* monoclinic WMo2S6 [Cm, no. 8]: PBEsol+DMFT largest lasting moment of a d shell in the paramagnet 0.021 μB, largest instantaneous moment of a d shell 1.722 μB
* MgCN2 [R-3m]: DD-r²SCANH calculated widest gap near the Fermi level 6.720 eV, calculated gap between filled and empty levels 6.720 eV
* orthorhombic ZrTiSi2 [Pmn21, no. 31], (1 0 0) face, 5.6 Å slab: LDA (remark: doubtful: it includes the strain energy of another functional's geometry) surface energy 2.20 J/m2
* purple plague (AuAl2) [Fm-3m], Si substituting for Al, 1 in 16: PET-OMat-S (machine-learned potential) substitution energy 0.74 eV
* tetragonal Hg2Zn2Se3Te [P-4m2, no. 115], neutral interstitial F atom, 32-atom supercell: HSE06 calculated widest gap near the Fermi level 0.369 eV, calculated gap between filled and empty levels 0.000 eV, largest spin moment on one atom 0.165 μB
* Ti5NbC3N3 [P3m1], F substituting for N (site 3 of 3), 1 in 12: HISS density of states within about 0.4 eV of the Fermi level 0.251 states/eV per atom
* tetragonal CaCo4Sn6 [I-42m, no. 121], (0 0 1) face, 13.9 Å slab: r2SCAN work function 4.59 eV
* trigonal Mg3Zn8Sn [P3m1, no. 156], neutral interstitial H atom, vs. pure elements, 36 atoms/cell: r²SCAN+D3(BJ)-ATM formation energy 0.76 eV
* orthorhombic KNaAg2I4 [I222, no. 23]: PBEsol volume 36.3 Å³/atom
* BaAg2Ge2, thin (100)-oriented layer, ca. 9 Å thick: optPBE-vdW work function 3.89 eV
* orthorhombic TaIrSi [Pnma, no. 62], Mn on the Ta site, substituted fraction x = 1/8: r2SCAN substitution energy 1.14 eV
* TaVAl6 [P4/mmm], Ge substituting for Al (next to 8 Al and 4 V), 8.33% Ge: M06-SX density of states within about 0.4 eV of the Fermi level 0.175 states/eV per atom
* trigonal AgAlS2 [P3m1, no. 156], Bi on the Ag site, substituted fraction x = 1/9: evGW@r²SCAN calculated gap between filled and empty levels 0.895 eV
* monoclinic La3SbO3 [C2/m, no. 12], Ge on the Sb site, 16.7% Ge substitution: HSE06 calculated gap between filled and empty levels 0.000 eV
* trigonal Ba2SrFe2SnO9 [P-3m1, no. 164]: r2SCAN bulk modulus 160 GPa
* rhombohedral In6Se7S [R3m, no. 160], dopants far apart: HSE06+D3(BJ) density of states within about 0.4 eV of the Fermi level 0.150 states/eV per atom
* α-Si3N4, Mn on the Si site (site 1 of 2), substituted fraction x = 1/24: r²SCAN+rVV10 net spin moment of the cell 3 μB, largest spin moment on one atom 2.348 μB
* orthorhombic Hf3ZrO2 [Imma, no. 74]: r2SCAN volume 15.6 Å³/atom
* monoclinic InAl4As3Sb2 [Cm, no. 8]: PBEsol hole mass (harmonic mean over directions) 0.167 m_e, shear modulus (Hill average) 32.09 GPa, Young's modulus (Hill average) 81.83 GPa, Poisson's ratio (Hill average) 0.275, Vickers hardness (empirical estimate) 4.846 GPa
* orthorhombic Ni2B [Pnma, no. 62], neutral interstitial O atom, Ni-rich limit, 24-atom supercell: PBEsol formation energy 0.95 eV
* monoclinic Sn2Pt2S7Te [Cm, no. 8], neutral Te on the Sn site (next to 5 S and 1 Te), 24-atom supercell: evGW0@r²SCAN (remark: doubtful) calculated widest gap near the Fermi level 0.896 eV, calculated gap between filled and empty levels 0.896 eV
* monoclinic Sc4TiO4Se4 [C2/m, no. 12], (1 1 0) face, 10.1 Å slab: HSEsol electron affinity 4.78 eV
* trigonal NaBa3Ta2O9 [P-3m1, no. 164], neutral vacancy on the Ta sublattice, 45-atom supercell: PBEsol density of states within about 0.4 eV of the Fermi level 0.701 states/eV per atom
* cubic Ti3Ga2N [P4132, no. 213]: MN15-L density of states within about 0.4 eV of the Fermi level 0.655 states/eV per atom
* monoclinic V5Ni [C2/m, no. 12], Cr on the vanadium site (site 1 of 3), substituted fraction x = 1/20: PET-OMat-S (machine-learned potential) substitution energy 0.22 eV
* tetragonal V4WIr5 [P4/mmm, no. 123]: PBEsol density of states within about 0.2 eV of the Fermi level 0.959 states/eV per atom
* MgPb3S3Se [Cm], (010) surface, 6.1 Å film: HISS calculated smallest direct gap 1.326 eV
* trigonal Ni2AuIn2 [P3m1, no. 156], Ag on the Ni site (next to 6 Au, 2 In and 3 Ni), substituted fraction x = 1/12: HSEsol density of states within about 0.4 eV of the Fermi level 0.366 states/eV per atom
* tetragonal Sc5Al3N8 [P4mm, no. 99], neutral interstitial O atom, vs. pure elements, 32 atoms/cell: SevenNet-l3i5 (machine-learned potential) formation energy -0.22 eV
* TlNi3O6 [C2/m], (010) surface, 12.7 Å film: PBEsol+DMFT largest lasting moment of a d shell in the paramagnet 1.105 μB, largest instantaneous moment of a d shell 1.453 μB, mass enhancement of the quasiparticles 1.982
* trigonal TiWCo8Al2 [P3m1, no. 156], neutral Co on the Al site (next to 3 Al, 12 Co and 1 Ti), vs. pure elements, 36 atoms/cell: BEEF-vdW (remark: doubtful: it includes the strain energy of another functional's geometry) formation energy 1.02 eV
* IrSb2 [P21/c], (010) surface, 13.1 Å film: HSE06 calculated smallest direct gap 0.553 eV